With HSE06, we obtain for CsRbBi2O5 [P1] (remark: doubtful: it includes the strain energy of another functional's geometry) an enthalpy of mixing ΔH_mix from the P1 end members Cs2Bi2O5 and Rb2Bi2O5 of 9.359 meV/atom.